DFT results

According to DFT-HSE06, GeIr6Zn5 (Cmmm, #65) has a calculated Eg of 0.00 eV.
According to GW (G₀W₀@r2SCAN), BaO6TeTi (P312, #149) has a calculated Eg of 4.93 eV.
At the DFT-HSE06 level, Br8CaNa2Np (P2/m, #10) shows a calculated Eg of 2.35 eV.
According to DFT-HSE06, Cs6PtSb2 (R-3m) has a calculated Eg of 0.21 eV.